Calculated properties

Task: estimate the DFT-r2SCAN result for one chlorine atom introduced into the amorphous Ta₅₀Si₂₀N₃₀ structure (mean over cells, at the highest saddle of the easiest endless path) (remark: a learned potential made the glass).
Answer: r_min from Cl to the host 2.33 Å and nearest-neighbour count of Cl 6